Computed values

GFN1-xTB (tight binding) predicts that a sheet of WSSe has a calculated minimum direct energy gap of 2.102 eV.
r2SCAN+rVV10 predicts that wurtzite-derived zinc silicon nitride (+1% uniaxial strain along [100]) has a calculated minimum direct energy gap of 4.159 eV.
PBEsol0 gives ordered Zr$_{0.5}$Ti$_{0.5}$S$_2$ (Pmmn) a calculated minimum direct energy gap of 2.211 eV.
r2SCAN meta-GGA predicts that ordered Al$_{0.5}$Ga$_{0.5}$N (P3m1) has a calculated minimum direct energy gap of 3.377 eV.
DFT (PBE) predicts that ordered W$_{0.5}$Mo$_{0.5}$O$_3$ (P2$_1$/m) (-1.6% uniaxial strain along [010]) has a calculated minimum direct energy gap of 2.186 eV.
HSE06@PBE gives BaO$_6$PbSn$_2$ (P4/mmm) (-1.6% biaxial strain in the (001) plane) a calculated minimum direct energy gap of 3.315 eV.
Measurements on WO3 (P21/c) find a smallest direct gap of 3.5 eV (direct optical gap, photoelectrochemical). rSCAN gives h-tungstia (P6/mmm) a calculated minimum direct energy gap of 1.703 eV.
GW (G₀W₀@PBE) gives K2TaNbO6 (P4mm) a calculated minimum direct energy gap of 3.005 eV.
In the lab, unstrained BaTiO3 (Pm-3m) shows a band gap of 3.41 eV (thermal gap from high-temperature equilibrium conductivity (above 600 C), conductivity minimum vs PO2). PBE0 predicts that cubic BaTiO3 (Pm-3m) (-2.4% biaxial strain in the (001) plane) has a calculated minimum direct energy gap of 4.058 eV.
When AlSb (F-43m) is measured, the smallest direct gap is 2.22 eV (single crystal, 300 K, p-type, electroreflectance). RPBE gives wurtzite aluminium antimonide (P6$_3$mc) a calculated minimum direct energy gap of 1.036 eV.
DFT (PBE) predicts that AlGaS$_3$ (Pmn2$_1$) has a calculated minimum direct energy gap of 1.252 eV.
DFT (PBEsol) gives O$_9$Pb$_3$Ti$_2$Zr (Cmmm) (at 2.5 GPa) a calculated minimum direct energy gap of 2.070 eV.